Simulation summary

KRbPd3Te4 (Fdd2) | WC (remark: doubtful: it includes the strain energy of another functional's geometry) | ΔH_mix relative to Rb2Pd3Te4 (Fddd) and K2Pd3Te4 (Fddd) 1.360 meV atom⁻¹